Simulation summary

Calculations on CoPtCuGa in F-43m with r²SCAN yield a colour CIELAB (L*) of 81, a colour CIELAB (a*) of 3, a colour CIELAB (b*) of 3 and a colour CIELAB (C*) of 4.